DFT results

r2SCAN gives TaIr (Pmma) a magnetic moment per atom of 0.00 μB/atom.
r2SCAN predicts that dhcp La has a magnetic moment per atom of 0.00 μB/atom.
r²SCAN+U+rVV10 gives BiNi3O6 (Pc) (remark: the magnetic order is undecided) a magnetic moment per atom of 0.00 μB/atom.
HSEsol gives double perovskite Cs2InSbCl6 a magnetic moment per atom of 0.00 μB/atom.
r2SCAN predicts that Mo3Co2C (P4132) (remark: the magnetic order is undecided) has a magnetic moment per atom of 0.53 μB/atom.
r²SCAN+rVV10 predicts that SrVO3F (P-62c) has a magnetic moment per atom of 0.00 μB/atom.
r2SCAN gives Cd6BeCoCr16S32 (Pmm2) a magnetic moment per atom of 0.80 μB/atom.
r²SCAN+rVV10 predicts that Pb3ZrO5 (Pmma) has a magnetic moment per atom of 0.00 μB/atom.